rhombohedral ordered Si$_{2.5}$Ge$_{0.5}$N$_4$ [No. 166]
functional: PBEsol
excess enthalpy over a mechanical mixture of Fd$\bar{3}$m Si$_3$N$_4$ and Fd$\bar{3}$m Ge$_3$N$_4$: 36.70 meV per atom

spinel Si$_2$GeN$_4$
functional: PBE+D3(BJ)
remark: doubtful: it includes the strain energy of another functional's geometry
excess enthalpy over a mechanical mixture of Fd$\bar{3}$m Si$_3$N$_4$ and Fd$\bar{3}$m Ge$_3$N$_4$: -59.46 meV per atom